| compound | symmetry | functional | result |
|---|---|---|---|
| Mg2Pd2Sc | #164 | PET-OMAD-S (machine-learned potential) | bulk modulus B 80 GPa |
| Sc3ZrAs2 | P-4m2 | PBEsol | elastic constant C33 217.7 GPa; elastic constant C44 58.24 GPa; directionally averaged bare plasma frequency 3.036 eV; bare in-plane plasma frequency ω_p,ab 3.458 eV; unscreened plasma frequency along c 1.931 eV; orientationally averaged ρλ figure of merit 16.62 10⁻¹⁶ Ω m² |